DFT results

formula, space group, case, functional, remark, result
zircon-type hafnium silicate, -, "Si–P complex (SiHf–PSi), most stable configuration of each charge state", HSE06, not checked against measurements, "change in defect formation energy at -1.5% volumetric strain under hydrostatic deformation, charge state -1, Fermi level at the VBM 152 meV; change in defect formation energy at +1.5% volumetric strain under hydrostatic deformation, charge state -1, Fermi level at the VBM -172 meV; change in defect formation energy at -2% biaxial strain in the (001) plane for charge state -1, with the Fermi level at the VBM 267 meV; change in defect formation energy at +2% biaxial strain in the (001) plane for charge state -1, with the Fermi level at the VBM -390 meV; formation energy at -1% strain under [100] uniaxial stress relative to the unstrained crystal, charge state -1, energetically most favourable orientation, Fermi level at the valence band maximum 65 meV; formation energy at +1% strain under [100] uniaxial stress relative to the unstrained crystal, charge state -1, energetically most favourable orientation, Fermi level at the valence band maximum -90 meV"
β-Ga2O3, C2/m, "Ca on Ga's site next to Li on Ga's site, in its lowest form at each charge", HSE06, the supercell may bias an open shell's anisotropy; not checked against measurements, "change in defect formation energy at -1.5% volumetric strain under hydrostatic deformation, charge state -2, Fermi level at the VBM 217 meV; change in defect formation energy at +1.5% volumetric strain under hydrostatic deformation, charge state -2, Fermi level at the VBM -228 meV; change in defect formation energy at -2% biaxial strain in the (001) plane for charge state -2, with the Fermi level at the VBM 500 meV; change in defect formation energy at +2% biaxial strain in the (001) plane for charge state -2, with the Fermi level at the VBM -768 meV; strain-induced shift in formation energy for charge state q = -2 with EF at the valence band maximum, uniaxial stress along [100], ε = -1% 64 meV; strain-induced shift in formation energy for charge state q = -2 with EF at the valence band maximum, uniaxial stress along [100], ε = +1% -69 meV"